the gas-phase ligand exchange TaHI4 + AlH3 → TaH2I3 + AlH2I
functional: ωB97M-V//ωB97X-D3(BJ)
remark: not checked against measurements
TS enthalpy at 298 K relative to separated reactants (singlet pathway, step 2 of 2): -90.2 kJ/mol

(001)-oriented polar orthorhombic HfO$_2$ (space group Pca2_1) between short-circuited (110)-oriented molybdenum electrodes, 8 cation planes thick, bcc Mo strained to fit the film, abrupt single-domain model, polarization counted from cubic fluorite, with 1/2 O added for each outermost cation at its top interface, polarized away from the top interface, planes counted from the interface that the polarization points away from
functional: r2SCAN+rVV10
remark: not checked against measurements
out-of-plane polar cation–anion displacement δ$_z$ in cation plane 7: 0.32 Å

a-Al$_2$O$_3$ on a-In$_3$GaZn$_2$O$_8$, In atom (bonded to 4 O at 2.01 to 2.18 Å; 2.3 Å from the defect's centre; 1.1 Å into the amorphous In3GaZn2O8 from the interface) at an O vacancy (charge +2; 0.6 Å into the amorphous In3GaZn2O8 from the interface) in a stack
functional: r2SCAN ΔSCF on HSE06 geometries
remark: atoms' shifts narrowly missed their lab check; one small model of the interface; includes a wider rearrangement of the stack; atoms move off their sites
defect-induced shift in the In 3d binding energy of the same atom: 0.72 eV

Ga3AlP4 [P-43m], Rh on Ga's site, an ordered alloy
functional: r2SCAN with HSE06 band edges
remark: a lower state may be missing
zero-phonon energy for electron capture at a centre of charge +1: 1.62 eV
Franck-Condon shift d$_{FC}$ for capture of an electron by a center of charge +1: 0.24 eV
average phonon energy ⟨ħω⟩ for electron trapping at a defect of charge +1: 28 meV
lower-bound Huang-Rhys factor for capture of an electron by the defect with charge +1: 8.6
classical energy barrier to non-radiative electron capture by the defect in charge state +1: 1.97 eV
free-to-bound emission linewidth at 300 K (electron capture in charge state +1): 0.27 eV

sinoite (Si$_2$N$_2$O), Ge-on-Si substitution (Ge$_{\mathrm{Si}}$), M$_{tot}$ = 1 μ_B at q = -1, M$_{tot}$ = 0 μ_B at q = -2
functional: r2SCAN meta-GGA
remark: one charge is never the lowest (negative U); it has rearranged away from the named sites; the same atoms are lower as another defect; one vibration describes it poorly; such barriers missed their lab check, and real ones can be far lower
classical electron capture barrier at charge -1 from the configuration coordinate diagram: 0.29 eV
electron capture barrier from Marcus theory (initial charge state -1): 0.06 eV

cyclo[CCHCH$_2$CHCCHCH$_2$CH](ads) on Pt(111)
functional: optB88-vdW//rev-vdW-DF2
remark: the same calculation in rev-vdW-DF2 missed its lab check
ΔE$_f$ [CH$_4$(g)/H$_2$(g) reference]: 7.39 eV

TaSi2 [P6222], C trapped at a vacancy of Si, C next to 5 Si and 5 Ta
functional: r2SCAN+rVV10 on rescaled r2SCAN geometries
remark: not checked against measurements
ZPE-uncorrected E$_{bind}$(C_i–vacancy) with attraction taken as positive: 2.13 eV
zero-point-corrected vacancy binding energy E$_{bind}$ of interstitial C (ZPE from r2SCAN, positive when binding is favorable): 2.22 eV

4H-SiC [P63mc], vanadium (V, which isn't a vacancy) on Si's site next to interstitial H, 4H polytype, charge +1, spin 1/2, on the quasi-cubic site of Si, about C1 symmetry, nucleus: C with 4 Si at 1.85 to 1.89 Å, 3.95 Å from the atom with the most spin
functional: PBEsol on HSE06 geometries
¹³C Fermi contact term a: 12.0 MHz
¹³C anisotropic hyperfine parameter b (A∥ = a + 2b): 1.42 MHz
atomic spin population (Voronoi partitioning): 0.013 electrons

amorphous oxide of In and Ga in the atomic ratio 1:1, O atom (neighbours Ga at 1.84 Å (which has 4 O), Ga at 1.88 Å (3 O), In at 2.17 Å (6 O); 2.49 Å from the defect) at an O vacancy (charge 0; the missing O was bonded to 1 In and 2 Ga; nearest metals Ga at 1.5 Å, In at 1.6 Å, Ga at 2.6 Å, Ga at 3.3 Å and In at 3.4 Å)
functional: r2SCAN meta-GGA
remark: not checked against measurements; a learned potential made the glass; with the core hole its sign may differ
initial-state O 1s core-level binding energy shift relative to the O average in the defect-free film: -0.03 eV
ΔE$_B$(O 1s, initial state) with respect to the same site in the defect-free cell: 0.34 eV

the aqueous cleavage of the In-O bond of In(OH)2(H2O)-OGa(OH)2(H2O) (a cluster model of an oxide of In, Ga, Zn or Sn, such as IGZO or ITO) by HCl, 3 further explicit waters, etchant at 1 mol/L, its parts already together, a path on which the metal first binds the new group
functional: ωB97M-V/C-PCM//B3LYP-D4
remark: this method missed its lab check; the change with temperature is unreliable; the metal has fewer neighbors than in many solids, so may react far more easily than its film; the metal may hold too few waters; ωB97M-V's barriers on metals are below measured ones; forms with a further bridge, which can be much lower, were left out
log10 of the per-bond transition state theory rate in s⁻¹ at 80 °C with 1 M preformed etchant complex: 6.5

Mg solute at the Σ9(114)[1$\bar{1}$0] STGB in fcc Cu, solute on the Cu site 0.6 Å away from the interface plane, boundary area of 1.08 nm² per solute atom
functional: r2SCAN meta-GGA
remark: this method missed its lab check
solute segregation energy, referenced to a substitutional site in bulk Cu (negative values favour segregation): 0.03 eV

rutile GeO$_2$ [P4$_2$/mnm, No. 136], Si–Ga complex (Si$_{\mathrm{Ge}}$–Ga$_{\mathrm{Ge}}$), net charge -1 e
functional: r2SCAN meta-GGA
O Bader charge averaged over 2 atoms located 1.2 Å from the center of the defect: -1.43 e
O Bader charge averaged over 2 atoms located 2.3 Å from the center of the defect: -1.39 e
O Bader charge averaged over 2 atoms located 2.4 Å from the center of the defect: -1.29 e
O Bader charge averaged over 2 atoms located 3.0 Å from the center of the defect: -1.41 e
O Bader charge averaged over 2 atoms located 3.2 Å from the center of the defect: -1.30 e
O Bader charge averaged over 2 atoms located 3.6 Å from the center of the defect: -1.29 e

ordered Hf$_{0.5}$Zr$_{0.5}$O$_2$ [Cmmm, No. 65], Mn-on-Zr substitution (Mn$_{\mathrm{Zr}}$)
functional: DD-RSH-CAM
remark: this method missed its lab check
minimum stable charge q$_{min}$: -2 e

amorphous oxide of In and Zn in the atomic ratio 1:2, O atom (bonded to 3 Zn; 2.81 Å from the defect) at an O vacancy with two H 4.1 and 4.2 Å away (charge 0; as two H on metals; the missing O was bonded to 4 In; the metals nearest to the vacant site are In at 2.3 Å, In at 2.6 Å, In at 2.6 Å, In at 2.8 Å and Zn at 3.0 Å)
functional: r2SCAN meta-GGA
remark: such values missed their lab check; a learned potential made the glass
¹⁷O quadrupole coupling constant (C_Q): 3.60 MHz
asymmetry parameter η of the electric field gradient tensor: 0.04

pristine titanium (0001) substrate, C atom (in C5H7O; bonded to 2 C, and to 3 Ti of the surface) of reacted acetylacetone (enol) (split into C5H7O (on Ti), O (on Ti) and H (on Ti)), coverage = 0.84/nm2
functional: r2SCAN on r2SCAN+rVV10 geometries
remark: other products may be lower
atoms-in-molecules (AIM) charge on C in the ground state: -0.71 e
Bader atomic charge q(C) in the core-hole final state, hole charge counted: -1.42 e
Bader electrons gained by the adsorbate upon core-hole creation (overestimates the charge transfer): 0.85

Si, Co–Sn complex (Co$_{\mathrm{i}}$–Sn$_{\mathrm{Si}}$), charge +1, spin 1, about C2v symmetry, nucleus: Co with 9 Si at 2.40 to 2.77 Å and 1 Sn at 2.85 Å, part of the defect and with the most spin
functional: HSE06 hybrid DFT
atomic spin population (Voronoi partitioning): 1.813 electrons
integrated s spin density inside the atomic PAW sphere: 0.010 electrons
net p-electron spin within the atom's projector augmented-wave sphere: 0.009 electrons
integrated d spin density inside the atomic PAW sphere: 1.801 electrons

the gas-phase protolysis SiCl(CH3)3 + PH3 → CH3SiCl(CH3)PH2 + CH4
functional: PBE0-D3(BJ)//ωB97X-D3(BJ)
remark: the same calculation in ωB97M-V missed its lab check on activation energies
ΔH‡(298 K) relative to separated reactants on the singlet surface: 247.1 kJ/mol

hydroxylated wurtzite ZnO(10-10), with 3.0 terminal OH, 3.0 bridging OH and 3.0 H2O per nm², Si atom (in C4H12NSi; bonded to 2 H and N, and to O of the surface) of the adsorbed product of the step O-H* + SiH2(NEt2)2 → O-SiH2(NEt2)* + HNEt2, coverage 0.75 per nm²
functional: r2SCAN on r2SCAN+rVV10 geometries
remark: the product may have lower forms
atoms-in-molecules (AIM) charge on Si in the ground state: 2.89 e
Bader atomic charge q(Si) in the core-hole final state, hole charge counted: 2.50 e
Bader electrons gained by the adsorbate upon core-hole creation (overestimates the charge transfer): 0.27

RhSi [Pnma, No. 62], Mg in solid solution, element-rich limits at μ$_i$ = μ$_i$(pure element) or where a vacancy formation energy reaches zero, other compounds neglected
functional: PBEsol on r2SCAN geometries
remark: the same calculation in r2SCAN missed its lab check
equilibrium E$_a$ for Si-vacancy-assisted diffusion from the ground-state site, Rh-rich: 2.32 eV
activation energy for Si-vacancy-mediated diffusion at equilibrium under Si-rich conditions, referenced to the most stable site: 5.36 eV

GaAs, S–Ga complex (S$_{\mathrm{As}}$–Ga$_{\mathrm{As}}$), charge +1, spin 1, about Cs symmetry, nucleus: S with 4 Ga at 2.44 to 2.50 Å, part of the defect, 4.03 Å from the atom with the most spin
functional: HSE06 hybrid DFT
remark: the ground state is unsure
quadrupole coupling constant (QCC) eQV_zz/h for sulfur-33: 3.36 MHz
η$_Q$: 0.35
atomic spin population (Voronoi partitioning): 0.002 electrons
net p-electron spin within the atom's projector augmented-wave sphere: 0.003 electrons

Ti$_2$AlC [P6$_3$/mmc, No. 194], In-on-Al substitution (In$_{\mathrm{Al}}$)
functional: r2SCAN meta-GGA
partial charge on indium from Bader analysis: -1.07 e
magnetic moment on the In atom: 0 μB
defect relaxation volume: 4.7 Å^3
nearest In–Ti separation: 2.91 Å
nearest In–Al separation: 3.11 Å

InP, Ge-on-P substitution (Ge$_{\mathrm{P}}$), charge 0, spin 1/2, about C1 symmetry, nucleus: P with 4 In at 2.56 to 2.58 Å, 4.19 Å from the atom with the most spin
functional: r2SCAN on HSE06 geometries
remark: sensitive to the k-mesh; the isotropic part lacks core polarization
³¹P Fermi contact hyperfine constant: 43.7 MHz
axial hyperfine parameter b of phosphorus-31 (with A∥ = a + 2b): 25.0 MHz

NbN [Fm$\bar{3}$m, No. 225], [1$\bar{1}$0] shear on (110) at fixed hydrostatic p = 8 GPa, other σ$_{ij}$ relaxed, σ and ε taken with respect to the unsheared state at p
functional: RPBE
remark: in r2SCAN the structure is unstable, or nearly so, even before it's strained
shear stress (true) at 1.4% applied shear strain: 3.93 GPa
shear stress (true) at 3.5% applied shear strain: 9.20 GPa
shear stress (true) at 7% applied shear strain: 16.9 GPa
shear stress (true) at 10.5% applied shear strain: 22.6 GPa
shear stress (true) at 14% applied shear strain: 25.5 GPa
shear stress (true) at 17.5% applied shear strain: 26.5 GPa

amorphous InGaZnO4 (cooled at 3 K/ps), O atom (neighbours Ga at 1.83 Å (which has 5 O), In at 2.08 Å (6 O), In at 2.12 Å (5 O)), defect-free, quenched sample 5, 1 eV broadening, energy scale calibrated to ZnO's measured peak
functional: LAK with a full core hole on r2SCAN geometries
remark: such values missed their lab check; a learned potential made the glass
oxygen K-edge XAS onset (0.25 Mb cross-section threshold): 531.69 eV
intensity-weighted mean energy of the O K-edge absorption (528–548 eV): 538.63 eV
oxygen K-edge absorption peak energy (1st of 3 peaks): 533.7 eV
absorption peak position E$_{peak}$ at the O K edge (peak 2 of 3): 537.8 eV
oxygen K-edge NEXAFS peak position (3rd peak out of 3): 540.0 eV